Simulation summary

r2SCAN+D4 gives trigonal As₂Te [P3̄m1] a ρ_calc of 6.12 g/cc, a decomposition energy ΔEd (compound minus competing phases) of 53 meV/atom and a density of states at the Fermi energy of 0.05 per eV per atom.
r2SCAN+U gives monoclinic Mn₁₆TeO₃₁ [Cm] a ρ_calc of 5.18 g/cc, a decomposition energy ΔEd (compound minus competing phases) of 118 meV/atom and a density of states at the Fermi energy of 0.15 per eV per atom.
r²SCAN predicts that orthorhombic GaSr₃P₃ [Cmce] has a ρ_calc of 3.77 g/cc, a decomposition energy ΔEd (compound minus competing phases) of -50 meV/atom and an E_coh of 3.81 eV per atom.
r2SCAN+U+rVV10 gives Ca2MoO4 [Pbca] a ρ_calc of 4.35 g/cc and a decomposition energy ΔEd (compound minus competing phases) of 30 meV/atom.
r²SCAN predicts that AgCdAsO4 [Pnma] has a ρ_calc of 5.98 g/cc, a decomposition energy ΔEd (compound minus competing phases) of 12 meV/atom and an E_coh of 3.77 eV per atom.
r²SCAN predicts that orthorhombic Ni₃Hf₂Si₄ [Cmce] has a ρ_calc of 8.98 g/cc, a decomposition energy ΔEd (compound minus competing phases) of -4 meV/atom, an E_coh of 5.80 eV per atom and a density of states at the Fermi energy of 0.33 per eV per atom.
r²SCAN gives orthorhombic Pt₂Ca₃Ge₃ [Cmcm] a ρ_calc of 7.18 g/cc, a decomposition energy ΔEd (compound minus competing phases) of 12 meV/atom, an E_coh of 4.57 eV per atom and a density of states at the Fermi energy of 0.46 per eV per atom.
r2SCAN+rVV10 predicts that keatite (SiO2) [P43212] has a ρ_calc of 2.54 g/cc, a decomposition energy ΔEd (compound minus competing phases) of 17 meV/atom and an E_coh of 6.54 eV per atom. In experiments on SiO2 (amorphous, fused quartz glass), the density is 2.2 g/cm³ (293 K). In experiments on SiO2 (phase not stated), the cohesive energy is 1864.9 kJ/mol (298 K).
r²SCAN predicts that orthorhombic In₄Te₃ [Pnnm] (no spin) has a ρ_calc of 6.02 g/cc and an E_coh of 2.74 eV per atom.
r²SCAN predicts that wadsleyite (Mg2SiO4) [Imma] has a ρ_calc of 3.47 g/cc, a decomposition energy ΔEd (compound minus competing phases) of 38 meV/atom and an E_coh of 5.82 eV per atom. When it is measured, the density is 3.472 g/cm³ (β-spinel).
r²SCAN gives Rh3Ge4 [Pnma] a ρ_calc of 9.08 g/cc, a decomposition energy ΔEd (compound minus competing phases) of 25 meV/atom, an E_coh of 5.00 eV per atom and a density of states at the Fermi energy of 0.18 per eV per atom. In the lab, Rh3Ge4 (phase not stated) shows a density of 8.5 g/cm³.
r²SCAN gives hexagonal Fe₃Zr₂Ge [P6₃/mmc] a ρ_calc of 7.75 g/cc, a decomposition energy ΔEd (compound minus competing phases) of 40 meV/atom, an E_coh of 5.27 eV per atom and a density of states at the Fermi energy of 0.45 per eV per atom.